| Compound | Space group | Case | Method | Remark | Isotropic hyperfine interaction with the ²⁹Si nucleus [MHz] | Axial component b of the ²⁹Si hyperfine tensor (A∥ = a + 2b) [MHz] |
|---|---|---|---|---|---|---|
| diamond cubic Si | Fd-3m | Pt on Si's site next to Se on Si's site, charge 0, spin 1, about C3v symmetry, nucleus: Si with 3 Si at 2.34 to 2.36 Å and 1 Se at 2.42 Å, 3.92 Å from the atom with the most spin, mean of 3 alike | r²SCAN on HSE06 geometries | the ground state is unsure; sensitive to the k-mesh; rough, as it's sensitive to the k-mesh; the isotropic part lacks core polarization | -5.39 | -0.85 |